Crystal; System; Functional; Remark; Initial-state In 1s binding energy relative to the average for indium in the defect-free film [eV]; Initial-state In 1s core-level binding energy shift relative to the same atom in the defect-free structure [eV]
InGaZnO₄ (amorphous); "In atom (bonded to 5 O; 3.72 Å from the defect) at an O vacancy holding one H (charge -1; as H on metal; the missing O was bonded to 1 In and 2 Ga; nearest metals Ga at 1.5 Å, Zn at 1.6 Å, Zn at 2.3 Å, Ga at 2.5 Å and Ga at 3.0 Å)"; r2SCAN; "not checked against measurements; a learned potential made the glass; metals trap two of the electrons, and in HSE06 such forms are almost never as stable as charge +1; without the cell's charged background, about 0.2 eV higher per unit of positive charge; with the core hole its sign may differ"; 0.08; -0.18